[r²SCAN+rVV10] bare Ru(0001) surface, reaction [C2H5O]* + Hf(MeCp)2Me(OMe) → Me* + [C2H5O]Hf(MeCp)2(OMe) (Hf(MeCp)2Me(OMe) = methoxo(methyl)bis(methylcyclopentadienyl)hafnium) at a full inhibitor layer of ethanol (bound by EtOH → C2H5O* + ½ H2; 5.7 per nm²), less one molecule per cell,, in-plane cell area 1.57 nm² (remark: not checked against measurements; an unconfirmed saddle): transition-state energy (relative to the separated reactants) = 0.69 eV, activation barrier (from the adsorbed state) = 1.39 eV
[optB88-vdW//r²SCAN+rVV10] amorphous Si3N4 with surface densities of 4.3 NH2 and 4.3 NH per nm², reaction N-H* + RuCp2 → N-Ru(C5H5)* + CpH (RuCp2 = bis(cyclopentadienyl)ruthenium) at a full inhibitor layer of butanal (bound by butanal → C4H8O*; 0.9 per nm²), in-plane cell area 1.16 nm² (remark: not checked against measurements; its edge-sharing tetrahedra may be unusually reactive; one patch of a glass that a learned potential made; the slab has a lower form): transition-state energy (relative to the separated reactants) = 1.33 eV, activation barrier (from the adsorbed state) = 2.40 eV, shift of the transition-state energy by the inhibitor (inhibited less uninhibited surface, each at its best site) = -0.14 eV, reaction energy (from the separated reactants to the adsorbed products) = 0.61 eV, reaction energy (from the separated reactants to the separated products) = 1.87 eV
[r²SCAN on r²SCAN+rVV10 geometries] low-density amorphous SiO2, reaction Si-O + H2O → Si-OH + H-O of one molecule with one Si-O bond, at a typical Si–O–Si linkage of 136°, breaking bond 1.63 Å, target Si bonded to 4 O, leaving O to 2 Si (remark: barely checked against measurements; the glass is a bond-switching model; probably about 0.2 eV too low, to judge by coupled cluster on molecules): transition-state energy (relative to the free gas and the empty glass) = 1.46 eV, activation barrier (from the molecule's lowest state beside the bond) = 1.41 eV
[rev-vdW-DF2//r²SCAN+rVV10] OH-terminated amorphous HfO2 (6.7 OH nm⁻²), reaction O-H* + HfCp(NMe2)3 → O-Hf(C5H5)(NMe2)2* + HNMe2 (HfCp(NMe2)3 = (cyclopentadienyl)tris(dimethylamido)hafnium) at a full inhibitor layer of butanethiol (bound by BuSH + OH* → C4H9S* + H2O; 3.3 per nm²), in-plane cell area 1.19 nm² (remark: not checked against measurements; one patch of a glass that a learned potential made): transition-state energy (relative to the separated reactants) = 0.73 eV, activation barrier (from the adsorbed state) = 1.46 eV, shift of the transition-state energy by the inhibitor (inhibited less uninhibited surface, each at its best site) = 2.14 eV, reaction energy (from the separated reactants to the adsorbed products) = 0.29 eV, reaction energy (from the separated reactants to the separated products) = 0.23 eV